DFT results

Ti2V3C5 (C2/m); r2SCAN; r2SCAN Fermi-surface spread of the superconducting gap Δ$_{k}$, including any spin-orbit correction 60 %; defect-free London length λ$_{L}$ calculated with r2SCAN, including the spin-orbit correction if any 55 nm; clean-limit coherence length (r2SCAN, with any SOC correction) 59 nm; λ⟨ω²⟩ (r2SCAN, with any SOC correction) 1251 meV²; Allen-Dynes logarithmic average frequency ω$_{ln}$ (r2SCAN, any SOC correction included) 34.2 meV
Zr2Nb2Zn (P4/mmm); r2SCAN; r2SCAN Fermi-surface spread of the superconducting gap Δ$_{k}$, including any spin-orbit correction 56 %; defect-free London length λ$_{L}$ calculated with r2SCAN, including the spin-orbit correction if any 62 nm; clean-limit coherence length (r2SCAN, with any SOC correction) 47 nm; λ⟨ω²⟩ (r2SCAN, with any SOC correction) 222 meV²; Allen-Dynes logarithmic average frequency ω$_{ln}$ (r2SCAN, any SOC correction included) 14.6 meV; depairing critical current density in the clean limit 56 MA/cm²